HISS predicts that Ta substituting for V in VMo7 (P4/mmm) (1 in 4) has a density of states within about 0.4 eV of the Fermi level of 0.370 states/eV per atom.